Relaxed structures from a DFT study of interstitial H near the interface of GeO2 on Ge(110)

They can include metastable forms and reference structures, such as a clean host or a free molecule. Learned potentials proposed many of the starting structures, and made any amorphous part.

A periodic cell (Ge127H5O71, charge -1), relaxed in r2SCAN:
203
Lattice="11.3532 0 0 0 12.0419 0 -0.2367 0.3268 27.2834" pbc="T T T"
Ge 2.866 2.066 0.66
Ge 7.284 3.976 0.661
Ge 8.495 6.124 0.715
Ge 2.66 6.182 0.737
Ge 8.429 10.111 0.798
Ge 1.417 0.084 0.918
Ge 7.157 0.135 0.92
Ge 8.725 1.976 0.877
Ge 1.417 4.05 0.854
Ge 2.73 10.056 0.87
Ge 7.081 8.107 1.033
Ge 1.24 8.137 1.081
Ge 4.296 2.109 2.697
Ge 5.78 4.082 2.692
Ge 4.281 6.088 2.685
Ge 5.646 0.072 2.835
Ge 9.908 6.099 2.797
Ge 4.237 10.094 2.848
Ge 9.848 10.141 2.835
Ge 0.021 0.051 2.932
Ge 10.025 2.098 2.921
Ge 0.043 4.124 2.901
Ge 5.671 8.097 2.997
Ge 11.247 8.138 3.056
Ge 2.85 2.095 4.744
Ge 7.054 0.087 4.848
Ge 8.495 2.093 4.846
Ge 7.058 4.091 4.803
Ge 2.872 6.09 4.768
Ge 8.494 6.081 4.834
Ge 1.442 0.066 4.902
Ge 1.44 4.105 4.886
Ge 1.425 8.088 4.936
Ge 2.839 10.099 4.871
Ge 8.47 10.131 4.862
Ge 7.086 8.095 4.972
Ge 4.218 2.089 6.801
Ge 5.655 4.088 6.823
Ge 4.243 6.098 6.826
Ge 9.91 10.108 6.85
Ge 5.644 0.089 6.851
Ge 9.91 2.088 6.856
Ge -0.016 4.095 6.873
Ge 9.906 6.089 6.86
Ge -0.025 8.094 6.903
Ge 4.245 10.104 6.88
Ge -0.023 12.122 6.875
Ge 5.662 8.097 6.963
Ge 2.78 2.085 8.812
Ge 7.07 4.086 8.836
Ge 2.805 6.098 8.837
Ge 7.076 12.12 8.838
Ge 8.495 2.087 8.865
Ge 1.374 4.102 8.89
Ge 8.495 6.092 8.894
Ge 1.375 8.09 8.898
Ge 2.792 10.104 8.868
Ge 8.484 10.1 8.862
Ge 1.367 12.113 8.888
Ge 7.067 8.088 8.974
Ge 4.203 2.078 10.803
Ge 5.621 4.082 10.812
Ge 5.624 12.114 10.809
Ge 9.897 2.11 10.884
Ge -0.043 4.111 10.908
Ge 4.203 6.078 10.862
Ge -0.029 8.098 10.91
Ge 4.229 10.097 10.853
Ge 9.886 10.083 10.869
Ge -0.068 12.111 10.891
Ge 9.857 6.103 10.956
Ge 5.628 8.086 10.993
Ge 7.126 12.117 12.728
Ge 2.777 2.051 12.804
Ge 8.443 2.109 12.859
Ge 1.34 4.055 12.934
Ge 6.927 4.08 12.87
Ge 2.788 6.071 12.88
Ge 1.448 8.12 12.877
Ge 2.88 10.141 12.883
Ge 8.455 10.062 12.86
Ge 1.381 12.083 12.864
Ge 8.361 6.089 12.965
Ge 6.955 8.119 13.098
Ge 5.854 0.212 14.762
Ge 4.177 1.997 14.807
Ge -0.067 8.065 14.784
Ge 9.864 10.029 14.834
Ge -0.097 12.01 14.82
Ge 9.783 1.927 14.908
Ge 11.155 3.982 14.898
Ge 5.433 4.104 14.865
Ge 9.87 6.081 14.91
Ge 4.326 10.348 14.899
Ge 4.096 6.192 14.97
Ge 5.471 8.212 15.203
O 6.789 3.88 16.012
O 3.013 1.621 16.111
H 8.991 10 16.09
O 6.997 0.241 16.169
O 3.199 10.698 16.217
O 0.842 3.958 16.349
O 2.864 6.144 16.261
O 0.789 8.18 16.341
O 9.006 6.494 16.428
O 0.76 11.853 16.371
Ge 8.378 1.191 16.81
Ge 2.428 12.155 16.787
O 6.13 8.089 16.859
Ge 1.931 7.244 17.247
H 6.32 11.29 17.361
O 11.072 1.825 17.748
Ge 6.803 3.711 17.758
Ge 0.101 3.509 17.869
O 5.652 10.777 17.862
O 9.129 12.059 17.931
O 7.8 2.318 18.036
Ge 9.022 5.827 18.047
O 2.917 8.449 18.017
O 9.963 4.372 18.069
O 5.197 3.285 18.318
Ge 6.102 9.158 18.273
O 7.402 5.221 18.393
O 1.051 6.318 18.446
O 2.651 0.323 18.498
Ge 10.384 0.724 18.943
O 7.704 9.003 18.927
O 1.202 3.629 19.186
O 9.539 6.996 19.246
O 3.508 5.261 19.279
O 0.126 11.517 19.493
Ge 1.792 5.213 19.599
O 5.069 8.728 19.622
Ge 3.332 8.768 19.683
Ge 4.491 3.914 19.789
Ge 1.828 11.695 19.888
Ge 8.348 7.936 20.144
O 9.983 1.778 20.263
O 2.527 10.163 20.327
O 5.833 4.402 20.747
O 3.429 2.979 20.785
O 7.325 6.711 20.78
O 2.879 7.49 20.752
O 1.264 5.435 21.24
O 1.999 0.674 21.281
O 7.628 0.939 21.39
O 8.845 8.972 21.468
O 4.807 0.668 21.619
Ge 6.268 5.748 21.732
Ge 9.083 1.85 21.758
Ge 3.361 1.605 21.862
Ge 1.806 6.913 21.987
O 8.784 3.495 22.136
O 6.371 10.52 22.088
O 0.436 7.965 22.192
Ge 6.343 12.27 22.318
O 5.073 6.852 22.398
Ge 7.735 9.591 22.701
O -0.012 10.62 22.947
O 10.035 1.126 23.042
O 6.941 5.033 23.151
H 9.224 5.981 23.274
O 2.954 1.968 23.514
O 2.583 6.509 23.495
Ge 8.898 4.534 23.595
Ge 0.207 9.018 23.564
O 8.555 10.808 23.625
O 7.176 8.286 23.694
Ge 10.102 11.589 23.73
Ge 5.638 7.47 23.942
O 6.477 0.793 23.972
O 10.6 4.072 24.036
O 4.832 3.788 24.248
O 10.132 8.503 24.47
O 4.4 8.576 24.54
O 1.577 8.849 24.664
Ge 3.335 3.106 24.813
Ge 6.267 4.605 24.95
O 2.005 4.244 25.01
Ge 2.031 7.163 25.012
H 4.062 12.267 24.968
O 7.971 4.032 25.057
O 5.91 6.333 25.216
Ge 0.323 3.711 25.287
Ge 5.526 12.206 25.316
O 0.573 1.967 25.379
O 10.513 11.588 25.421
O 0.457 6.474 25.477
O 6.051 10.539 25.63
Ge 10.483 7.556 25.907
Ge 4.781 9.401 26.042
Ge 10.978 0.917 26.417
O 3.466 2.264 26.365
O 9.108 6.645 26.425
O 3.09 6.916 26.374
O 3.421 10.334 26.623
O 5.855 4.174 26.676
O 5.988 0.996 26.777
O 9.481 1.785 26.773
H 9.077 10.395 26.844
O -0.128 4.214 26.929
O 11.006 8.631 27.185
O 5.395 8.337 27.26

A periodic cell (Ge127H5O71, charge +1), relaxed in HSE06:
203
Lattice="11.3532 0 0 0 12.0419 0 -0.2367 0.3268 27.2834" pbc="T T T"
Ge 2.759 2.131 0.721
Ge 8.499 6.146 0.743
Ge 2.628 6.232 0.794
Ge 2.691 10.085 0.847
Ge 8.418 10.125 0.802
Ge 1.352 0.133 0.864
Ge 7.106 0.132 0.886
Ge 8.675 1.971 0.935
Ge 7.273 3.999 0.863
Ge 1.35 4.126 0.879
Ge 7.079 8.117 1.04
Ge 1.186 8.184 1.088
Ge 4.267 2.142 2.71
Ge 4.245 6.132 2.731
Ge 5.62 0.102 2.82
Ge 5.724 4.127 2.8
Ge 9.871 6.115 2.833
Ge 4.203 10.134 2.83
Ge 9.813 10.162 2.848
Ge -0.004 0.057 2.92
Ge 9.999 2.097 2.95
Ge -0.013 4.142 2.923
Ge 5.646 8.136 2.99
Ge 11.206 8.156 3.07
Ge 7.026 0.113 4.843
Ge 2.825 2.117 4.756
Ge 2.842 6.119 4.8
Ge 1.428 0.084 4.887
Ge 8.47 2.11 4.867
Ge 1.422 4.127 4.888
Ge 7.045 4.116 4.868
Ge 8.461 6.115 4.862
Ge 1.402 8.117 4.942
Ge 2.822 10.12 4.865
Ge 8.445 10.161 4.873
Ge 7.057 8.13 4.975
Ge 5.625 0.112 6.846
Ge 4.205 2.112 6.809
Ge 4.23 6.124 6.847
Ge -0.033 0.102 6.865
Ge 9.904 2.11 6.858
Ge -0.029 4.119 6.877
Ge 5.635 4.112 6.868
Ge 9.896 6.116 6.872
Ge -0.039 8.121 6.915
Ge 4.234 10.125 6.87
Ge 9.899 10.134 6.853
Ge 5.647 8.122 6.97
Ge 2.774 2.109 8.817
Ge 7.076 12.143 8.82
Ge 8.49 2.111 8.857
Ge 1.375 4.129 8.89
Ge 7.068 4.112 8.863
Ge 2.803 6.123 8.856
Ge 8.493 6.115 8.906
Ge 1.372 8.111 8.907
Ge 2.784 10.124 8.851
Ge 8.479 10.124 8.862
Ge 1.368 12.135 8.874
Ge 7.069 8.11 8.972
Ge 4.216 2.099 10.799
Ge 5.625 4.107 10.84
Ge 4.242 10.11 10.817
Ge 5.63 12.131 10.785
Ge 9.914 2.137 10.853
Ge -0.037 4.142 10.907
Ge 4.212 6.105 10.879
Ge -0.027 8.118 10.921
Ge 9.898 10.104 10.858
Ge -0.064 12.132 10.872
Ge 9.86 6.127 10.966
Ge 5.641 8.107 10.991
Ge 7.161 12.131 12.679
Ge 2.781 2.074 12.787
Ge 8.457 2.137 12.81
Ge 2.894 10.149 12.834
Ge 1.407 12.091 12.826
Ge 1.366 4.082 12.924
Ge 6.943 4.104 12.896
Ge 2.8 6.104 12.899
Ge 1.45 8.141 12.892
Ge 8.493 10.08 12.857
Ge 8.373 6.114 12.98
Ge 6.984 8.151 13.092
Ge 5.859 0.253 14.678
Ge 9.849 1.94 14.806
Ge 4.194 2.028 14.776
Ge -0.038 8.065 14.835
Ge 9.896 10.039 14.846
Ge 4.348 10.373 14.825
Ge -0.055 12.013 14.781
Ge 11.188 4 14.879
Ge 5.438 4.138 14.885
Ge 9.897 6.076 14.919
Ge 4.141 6.239 14.977
Ge 5.513 8.266 15.19
O 7.008 0.34 16.073
O 3.114 1.617 16.131
O 6.72 3.959 16.106
H 9.002 10.034 16.086
O 3.155 10.685 16.09
O 0.792 11.966 16.339
O 0.811 4.054 16.37
O 3.014 6.213 16.356
O 0.807 8.107 16.401
O 9.078 6.32 16.491
Ge 8.44 1.212 16.663
Ge 2.477 12.149 16.735
O 6.131 8.225 16.868
H 6.307 11.465 17.23
Ge 2.019 7.277 17.304
O 5.624 10.952 17.706
O 9.197 12.044 17.73
O 11.1 1.905 17.764
Ge 6.893 3.682 17.811
O 7.979 2.345 17.923
Ge 0.216 3.555 17.927
Ge 9.129 5.798 18.149
O 2.905 8.518 18.126
Ge 6.094 9.373 18.212
O 2.713 12.253 18.449
O 10.25 4.526 18.485
O 7.556 5.118 18.531
O 5.408 3.197 18.591
O 1.289 6.313 18.563
Ge 10.4 0.676 18.795
O 7.713 9.3 18.873
O 1.503 3.58 19.092
O 9.457 7.108 19.263
O 0.129 11.479 19.363
O 3.791 5.272 19.497
Ge 2.054 5.139 19.601
O 5.078 9.06 19.599
Ge 3.374 8.869 19.762
Ge 1.803 11.677 19.807
Ge 4.771 3.932 20.027
Ge 8.25 8.116 20.017
O 9.898 1.578 20.185
O 6.898 7.097 20.428
O 2.442 10.183 20.409
O 3.666 3.04 21.021
O 6.126 4.358 21.028
O 3.152 7.648 20.994
O 1.918 0.799 21.103
O 1.491 5.413 21.231
O 7.489 0.75 21.33
O 8.756 8.92 21.492
O 4.666 0.442 21.569
Ge 8.98 1.589 21.628
Ge 6.64 5.896 21.623
Ge 3.332 1.523 21.783
O 8.721 3.251 22.011
Ge 1.925 6.921 21.961
O 0.517 7.916 22.159
O 6.284 10.372 22.169
Ge 6.205 12.113 22.282
O 5.312 6.493 22.601
O 8.042 5.742 22.671
Ge 7.699 9.526 22.755
O 9.932 1.024 22.973
O -0.056 10.58 22.956
Ge 8.605 4.261 23.398
O 2.933 1.796 23.474
Ge 0.215 8.969 23.504
O 2.477 6.376 23.574
O 8.51 10.755 23.661
Ge 10.052 11.528 23.737
O 7.18 8.287 23.846
O 6.288 0.733 23.898
H 1.973 5.011 24.032
Ge 5.743 7.341 24.043
O 10.18 4.515 24.142
O 4.551 3.928 24.349
O 10.172 8.435 24.431
O 1.729 4.161 24.545
O 7.436 3.713 24.578
O 4.396 8.338 24.6
O 1.636 8.896 24.563
Ge 3.146 2.977 24.708
Ge 2.094 7.282 25.05
H 3.941 12.238 25.06
O 0.278 2.139 25.18
Ge -0.003 3.85 25.218
Ge 5.98 4.437 25.228
O 6.14 6.163 25.252
Ge 5.427 12.147 25.296
O 10.456 11.672 25.416
O 0.527 6.527 25.471
O 5.947 10.483 25.544
Ge 10.489 7.531 25.9
Ge 4.751 9.317 26.035
O 3.17 2.356 26.308
Ge 10.889 1.035 26.367
O 3.087 6.866 26.411
O 9.147 6.597 26.458
O 3.365 10.198 26.599
O 5.938 0.95 26.725
O 9.438 1.954 26.77
H 9.067 10.411 26.848
O 5.79 4.024 26.893
O -0.144 4.342 26.869
O 11.013 8.648 27.128
O 5.465 8.267 27.195

A periodic cell (Ge127H5O71, net moment 1 μB), relaxed in HSE06:
203
Lattice="11.3532 0 0 0 12.0419 0 -0.2367 0.3268 27.2834" pbc="T T T"
Ge 2.866 2.063 0.732
Ge 8.558 6.14 0.78
Ge 2.686 6.195 0.8
Ge 8.469 10.118 0.833
Ge 1.38 0.116 0.878
Ge 7.185 0.14 0.921
Ge 7.348 3.997 0.883
Ge 2.716 10.074 0.859
Ge 8.75 1.981 0.998
Ge 1.47 4.067 0.959
Ge 1.243 8.142 1.095
Ge 7.125 8.111 1.067
Ge 4.314 2.109 2.743
Ge 4.294 6.122 2.74
Ge 5.663 0.076 2.834
Ge 5.763 4.107 2.799
Ge 4.227 10.116 2.847
Ge 0.047 0.043 2.944
Ge 9.95 6.1 2.855
Ge 9.865 10.149 2.875
Ge 10.078 2.098 3
Ge 0.081 4.131 2.979
Ge 5.684 8.127 3.013
Ge 11.268 8.151 3.084
Ge 2.868 2.106 4.783
Ge 2.888 6.113 4.814
Ge 1.467 0.074 4.915
Ge 7.069 0.098 4.852
Ge 8.509 2.102 4.883
Ge 7.081 4.107 4.87
Ge 8.505 6.103 4.865
Ge 2.861 10.111 4.89
Ge 8.487 10.147 4.893
Ge 1.472 4.121 4.953
Ge 1.444 8.108 4.965
Ge 7.098 8.119 4.993
Ge 4.237 2.105 6.831
Ge -0.007 0.098 6.884
Ge 5.659 0.106 6.852
Ge 9.929 2.106 6.881
Ge -0.002 4.115 6.915
Ge 5.665 4.107 6.871
Ge 4.263 6.121 6.862
Ge 9.921 6.111 6.885
Ge -0.012 8.114 6.926
Ge 4.266 10.12 6.891
Ge 9.928 10.128 6.874
Ge 5.68 8.117 6.987
Ge 2.792 2.108 8.834
Ge 7.094 12.142 8.831
Ge 8.507 2.111 8.873
Ge 1.393 4.129 8.924
Ge 7.085 4.11 8.871
Ge 2.821 6.124 8.863
Ge 8.508 6.115 8.912
Ge 1.389 8.111 8.918
Ge 2.802 10.125 8.865
Ge 8.498 10.123 8.877
Ge 1.383 12.135 8.895
Ge 7.086 8.111 8.992
Ge 4.218 2.103 10.819
Ge 5.628 4.111 10.841
Ge 4.242 10.115 10.838
Ge 5.632 12.134 10.785
Ge 9.92 2.141 10.872
Ge -0.03 4.147 10.933
Ge 4.221 6.112 10.884
Ge -0.019 8.122 10.926
Ge 9.901 10.106 10.877
Ge -0.06 12.134 10.889
Ge 9.866 6.133 10.967
Ge 5.646 8.116 11.007
Ge 7.154 12.14 12.677
Ge 2.765 2.078 12.799
Ge 8.451 2.147 12.819
Ge 1.395 12.096 12.849
Ge 6.941 4.115 12.893
Ge 2.805 6.113 12.9
Ge 1.444 8.144 12.9
Ge 8.485 10.091 12.872
Ge 2.886 10.156 12.854
Ge 1.362 4.096 12.952
Ge 8.363 6.128 12.966
Ge 6.969 8.162 13.116
Ge 5.837 0.267 14.662
Ge 4.173 2.04 14.781
Ge 9.831 1.969 14.823
Ge -0.062 8.083 14.828
Ge -0.068 12.043 14.809
Ge 11.171 4.029 14.9
Ge 5.425 4.142 14.872
Ge 9.862 6.097 14.908
Ge 9.886 10.063 14.861
Ge 4.324 10.392 14.854
Ge 4.121 6.24 14.987
Ge 5.481 8.277 15.219
O 7.01 0.359 16.031
O 6.696 3.906 16.094
H 8.994 10.036 16.102
O 3.102 10.719 16.09
O 3.124 1.642 16.166
O 2.924 6.175 16.304
O 0.758 4.077 16.415
O 8.953 6.344 16.432
O 0.786 8.14 16.389
O 0.774 12.03 16.37
Ge 8.411 1.243 16.669
Ge 2.462 12.185 16.77
O 6.088 8.25 16.901
H 6.278 11.517 17.155
Ge 1.973 7.257 17.279
O 5.56 11.004 17.58
O 9.158 12.05 17.714
O 10.991 1.938 17.753
Ge 6.801 3.657 17.812
Ge 0.085 3.59 17.945
O 7.888 2.322 17.955
Ge 8.978 5.834 18.094
O 2.952 8.459 18.051
Ge 6.03 9.462 18.192
O 10.088 4.553 18.427
O 2.679 0.247 18.489
O 5.291 3.175 18.54
O 7.422 5.129 18.497
O 1.162 6.341 18.524
Ge 10.344 0.687 18.795
O 7.65 9.436 18.855
O 1.27 3.629 19.204
O 9.317 7.151 19.19
O 3.598 5.215 19.407
O 0.092 11.515 19.361
Ge 1.874 5.197 19.634
O 4.991 9.26 19.581
Ge 3.315 8.884 19.698
Ge 1.758 11.697 19.843
Ge 4.582 3.89 19.957
Ge 8.126 8.178 19.95
O 9.824 1.576 20.184
O 6.697 7.2 20.187
O 2.316 10.138 20.349
O 3.083 7.587 20.832
O 5.875 4.468 20.944
O 3.546 2.955 20.966
O 1.887 0.734 21.201
O 7.476 0.449 21.261
O 1.34 5.521 21.261
Ge 6.405 6.034 21.415
O 8.662 8.873 21.457
Ge 8.835 1.482 21.584
O 4.623 0.423 21.654
O 8.212 3.069 21.846
Ge 3.284 1.509 21.89
Ge 1.938 6.996 21.989
O 0.564 8.033 22.209
O 7.884 5.788 22.304
O 6.203 10.266 22.294
Ge 6.166 12.014 22.306
H 10.644 4.808 22.525
O 5.226 6.719 22.497
Ge 7.692 9.479 22.79
O 9.844 1.043 22.938
Ge 8.447 4.31 23.022
O -0.007 10.632 23.062
O 10.155 4.568 23.324
O 2.642 6.53 23.514
O 2.896 1.853 23.552
Ge 0.258 9.015 23.612
O 8.542 10.714 23.635
Ge 10.04 11.571 23.754
O 6.394 0.687 23.884
O 7.243 8.215 23.883
Ge 5.719 7.385 24.015
O 4.771 3.66 24.335
O 7.633 3.929 24.51
O 10.184 8.436 24.472
O 4.461 8.452 24.611
O 1.606 8.822 24.728
Ge 3.229 2.994 24.844
O 2.042 4.252 25.047
Ge 2.078 7.138 25.04
H 4.065 12.247 25.078
Ge 6.087 4.418 25.177
O 6.004 6.147 25.178
O 0.415 2.125 25.27
Ge 0.283 3.919 25.329
Ge 5.548 12.168 25.327
O 10.391 11.727 25.439
O 0.49 6.431 25.452
O 6.055 10.508 25.653
Ge 10.502 7.491 25.913
Ge 4.822 9.347 26.076
Ge 10.925 1.068 26.383
O 3.409 2.209 26.407
O 3.101 6.869 26.419
O 9.146 6.571 26.466
O 6.132 0.998 26.71
O 3.461 10.262 26.656
O 9.457 1.933 26.823
O 5.952 4.026 26.852
H 9.129 10.393 26.887
O -0.081 4.239 27.058
O 5.51 8.259 27.224
O 11.022 8.561 27.185

A periodic cell (Ge127H5O71, charge -1), relaxed in HSE06:
203
Lattice="11.3532 0 0 0 12.0419 0 -0.2367 0.3268 27.2834" pbc="T T T"
Ge 2.858 1.994 0.692
Ge 2.658 6.117 0.744
Ge 1.428 3.981 0.826
Ge 7.385 3.971 0.809
Ge 8.585 6.124 0.787
Ge 8.461 10.083 0.842
Ge 1.408 0.017 0.926
Ge 2.728 9.986 0.904
Ge 7.179 0.101 0.976
Ge 8.768 1.929 0.968
Ge 1.232 8.072 1.094
Ge 7.129 8.068 1.08
Ge 4.298 2.065 2.717
Ge 5.771 4.053 2.739
Ge 4.277 6.063 2.697
Ge 5.653 0.036 2.872
Ge 0.116 4.082 2.918
Ge 9.975 6.048 2.856
Ge 4.238 10.062 2.874
Ge 9.87 10.104 2.877
Ge 10.088 2.064 2.982
Ge 5.673 8.066 3.012
Ge 0.052 12.041 2.965
Ge 11.274 8.106 3.09
Ge 2.872 2.066 4.773
Ge 7.074 4.06 4.831
Ge 8.508 6.05 4.849
Ge 2.892 6.06 4.792
Ge 8.513 2.061 4.865
Ge 1.467 4.074 4.924
Ge 2.856 10.067 4.9
Ge 8.482 10.099 4.888
Ge 1.467 12.077 4.931
Ge 7.072 12.098 4.869
Ge 1.45 8.058 4.965
Ge 7.098 8.064 4.984
Ge 4.235 2.063 6.823
Ge 5.666 4.063 6.846
Ge 4.26 6.075 6.845
Ge 9.924 2.066 6.871
Ge -0.001 4.072 6.894
Ge 9.917 6.063 6.872
Ge -0.015 8.067 6.919
Ge 4.267 10.078 6.892
Ge 9.925 10.082 6.869
Ge -0.012 12.099 6.89
Ge 5.658 12.107 6.862
Ge 5.678 8.071 6.977
Ge 2.788 2.067 8.825
Ge 2.819 6.082 8.849
Ge 7.09 12.101 8.837
Ge 8.503 2.07 8.866
Ge 1.388 4.088 8.907
Ge 7.078 4.068 8.855
Ge 8.503 6.072 8.896
Ge 1.385 8.069 8.911
Ge 2.797 10.084 8.861
Ge 8.494 10.08 8.872
Ge 1.377 12.094 8.898
Ge 7.081 8.068 8.985
Ge 4.209 2.064 10.813
Ge 5.621 4.071 10.828
Ge 4.234 10.075 10.832
Ge 5.625 12.095 10.788
Ge 9.911 2.102 10.868
Ge -0.037 4.106 10.914
Ge 4.213 6.072 10.874
Ge 9.861 6.093 10.95
Ge -0.025 8.083 10.917
Ge 9.895 10.067 10.873
Ge -0.066 12.096 10.892
Ge 5.641 8.077 10.999
Ge 7.146 12.106 12.68
Ge 2.756 2.039 12.795
Ge 8.443 2.112 12.82
Ge 1.346 4.055 12.936
Ge 6.928 4.08 12.884
Ge 2.788 6.07 12.884
Ge 8.356 6.091 12.942
Ge 1.437 8.109 12.89
Ge 2.886 10.118 12.852
Ge 8.478 10.058 12.869
Ge 1.389 12.055 12.852
Ge 6.963 8.126 13.109
Ge 5.84 0.24 14.671
Ge 9.816 1.934 14.83
Ge 4.166 2.006 14.776
Ge -0.08 8.052 14.81
Ge -0.073 12.016 14.814
Ge 11.157 3.994 14.885
Ge 5.408 4.112 14.865
Ge 9.845 6.065 14.885
Ge 9.878 10.037 14.857
Ge 4.32 10.368 14.856
Ge 4.096 6.21 14.969
Ge 5.456 8.238 15.201
O 7.01 0.331 16.046
O 3.046 10.699 16.038
O 6.673 3.859 16.087
H 8.99 10.009 16.103
O 3.128 1.612 16.168
O 2.905 6.183 16.291
O 0.769 4.032 16.38
O 8.89 6.32 16.376
O 0.755 8.123 16.374
O 0.758 12.033 16.381
Ge 8.412 1.21 16.696
Ge 2.45 12.159 16.772
O 6.003 8.169 16.901
H 6.233 11.467 17.133
Ge 1.949 7.256 17.272
O 5.485 10.925 17.459
O 10.955 1.937 17.753
Ge 6.78 3.626 17.808
O 9.153 12.04 17.769
Ge 0.082 3.583 17.92
O 7.873 2.3 17.963
Ge 8.944 5.824 18.046
O 2.896 8.484 18.045
Ge 5.958 9.415 18.16
O 10.072 4.556 18.335
O 5.273 3.145 18.541
O 7.402 5.104 18.473
O 1.137 6.326 18.499
O 2.695 12.255 18.486
Ge 10.339 0.705 18.841
O 7.597 9.451 18.765
O 9.282 7.167 19.105
O 1.27 3.628 19.169
O 3.589 5.219 19.341
O 0.109 11.538 19.372
Ge 1.867 5.196 19.62
O 4.935 9.277 19.566
Ge 3.262 8.884 19.702
Ge 4.552 3.897 19.936
Ge 8.084 8.188 19.86
Ge 1.772 11.717 19.867
O 6.628 7.226 20.019
O 9.866 1.587 20.235
O 2.303 10.152 20.379
O 3.007 7.564 20.792
O 5.848 4.499 20.913
O 3.477 3.026 20.956
O 1.925 0.756 21.213
O 1.347 5.492 21.244
Ge 6.304 6.115 21.3
O 8.633 8.918 21.338
O 7.453 1.12 21.487
O 4.69 0.611 21.708
Ge 9.036 1.802 21.727
Ge 3.279 1.592 21.926
O 9.024 3.515 21.906
Ge 1.887 6.97 21.991
O 6.339 10.562 22.081
O 7.769 6 22.186
O 0.553 8.054 22.206
O 5.152 6.869 22.369
Ge 6.249 12.286 22.382
Ge 7.704 9.623 22.647
O 9.992 1.149 23.033
O 0.061 10.666 23.025
Ge 8.575 4.735 23.055
O 2.606 6.505 23.51
O 8.603 10.841 23.463
O 2.869 1.904 23.579
O 9.889 5.7 23.619
Ge 0.287 9.049 23.609
Ge 10.125 11.614 23.734
O 7.173 8.411 23.756
Ge 5.716 7.47 23.894
O 6.393 0.732 24.045
H 10.558 5.092 23.999
O 4.73 3.715 24.31
O 7.56 3.945 24.25
O 10.208 8.564 24.511
O 4.457 8.473 24.589
O 1.651 8.839 24.699
Ge 3.222 3.021 24.901
Ge 6.101 4.47 25.049
O 6.079 6.206 25.007
Ge 2.077 7.146 25.04
H 4.019 12.173 25.097
Ge 0.203 3.738 25.201
O 2.028 4.217 25.211
O 10.417 11.631 25.436
Ge 5.491 12.138 25.411
O 0.616 1.955 25.458
O 0.508 6.498 25.536
O 6.051 10.488 25.704
Ge 10.49 7.532 25.899
Ge 4.834 9.296 26.091
Ge 10.974 0.931 26.432
O 3.513 2.184 26.431
O 3.126 6.89 26.409
O 9.117 6.638 26.463
O 6.032 4.085 26.735
O 3.482 10.2 26.707
O 6.023 0.945 26.829
O 9.471 1.776 26.827
H 9.108 10.375 26.888
O -0.139 4.146 26.995
O 5.549 8.184 27.201
O 10.992 8.572 27.223
